orthorhombic HfSnO4 (Pnc2, No. 30) / TPSS (remark: doubtful: it includes the strain energy of another functional's geometry) / energy of mixing from SnO2 and HfO2 in the Pbcn structure: 13.57 meV/atom